First-principles data

| Crystal | Case | Theory | Remark | Result |
|---|---|---|---|---|
| a free-standing (111) film of 5 cation layers cut from non-polar orthorhombic (Pbcn) Hf0.5Zr0.5O2 | indexed on a 4.9 × 5.7 × 5.2 Å cell, Hf and Zr in alternate planes, with 4 H2O taken up on each face per 48 Å² cell | r²SCAN+rVV10 | not checked against measurements; some molecules are loosely bound and turn easily; sensitive to the arrangement of H | mean bond length in cation layer 1 (counted from the face with the higher vacuum level) 2.086 Å; mean bond length in cation layer 2 (counted from the face with the higher vacuum level) 2.088 Å; mean bond length in cation layer 3 (counted from the face with the higher vacuum level) 2.089 Å; mean bond length in cation layer 4 (counted from the face with the higher vacuum level) 2.088 Å; mean bond length in cation layer 5 (counted from the face with the higher vacuum level) 2.087 Å |
| free-standing (001) slab of antipolar orthorhombic (Pbca) HfO2 with 5 cation layers | bare slab, Miller indices for a 10.0 × 5.2 × 5.0 Å cell | r²SCAN+rVV10 | not checked against measurements | mean bond length in cation layer 1 (counted from the surface, mean of both faces) 2.077 Å; mean bond length in cation layer 2 (counted from the surface, mean of both faces) 2.129 Å; mean bond length in cation layer 3 (counted from the surface, mean of both faces) 2.133 Å |
| unsupported (001) nanosheet comprising 6 cationic layers of m-ZrO2 (P21/c) | H2O uptake: 4 per 27 Å² per face | r²SCAN+rVV10 | not checked against measurements | mean bond length in cation layer 1 (counted from the surface, mean of both faces) 2.143 Å; mean bond length in cation layer 2 (counted from the surface, mean of both faces) 2.142 Å; mean bond length in cation layer 3 (counted from the surface, mean of both faces) 2.143 Å |